compound  symmetry  theory  remark  static εr  expt.
As1 O8 P1 Sc2  I-4m2  PBEsol  -  13  -
Ga2 In1 O6 Sc1  P-3m1  PBEsol  -  18  -
Ge2 N4 Sn1  Pm  PBEsol  doubtful  13  -
Cd1 In4 Mg1 O8  F-43m  PBEsol  -  10  -
aluminium antimonide  -  PBE  doubtful  13  static permittivity 11 (zincblende)
InGaAlP3  Cm  PBE  -  13  -
K1 S2 Y1  R-3m  PBEsol  -  12  -
antifluorite sodium monosulfide  -  PBEsol  -  7  static permittivity 5
O4 Si1 Sn1  C2221  PBEsol  -  5  -
O6 Sn1 Sr2 Ti1  Fm-3m  PBE  -  55  -
spinel ZnIn2O4  Fd-3m  PBEsol  doubtful  11  -
As1 Mg1 O6 V1  Cm  PBEsol  -  13  -
F4 Mg1 N4 Sc4 Zn1  F-43m  PBE  -  13  -
B1 Cs1 Na2 O3  Pmmn  PBE  -  8  -
MgGeTi2O6  R3  PBE  -  115  -
yttrium oxide iodide  P4/nmm  PBE+D3(BJ)  -  13  -
Ge3 N8 Si3  C2  PBEsol  -  11  -
Li1 N3 Na2 O6  Imm2  PBEsol  -  15  -
TiPtSi  F-43m  PBE  doubtful  23  -
tribarium silicate  I4/mcm  PBEsol  -  28  -
pseudocubic cadmium indium selenide  -  PBE  doubtful  12  -
Al1 Ga2 N3  Cmc21  PBE  -  10  -
ferroelectric lithium metatantalate  R3c  PBE  -  43  static permittivity 45 (single crystal)
Cs2 K1 Rb1 S6  Cm  PBEsol  -  7  -
magnesium metasilicate  C2/m  PBEsol  -  8  MgSiO3 (phase not stated): static permittivity 6 (ceramic, at 1 MHz)
wurtzite GaN  P63mc  PBE  -  11  static permittivity 8.9 (wurtzite)
Ga4P3As  Cm  r²SCAN  -  12  -
zirconium titanate  Pmc21  PBEsol  -  17  ZrTiO4 (Pbcn): static permittivity 42 (microwave range)
Sn2S3Se  P21/m  PBE+D3(BJ)  doubtful  17  -
Be1 Te3 Zn2  Imm2  PBEsol  -  11  -
As2 Ba4 Br4 Cs1 K1  Imm2  PBE  doubtful  13  -
Al2 In1 N4 Sc1  Pm  PBEsol  -  12  -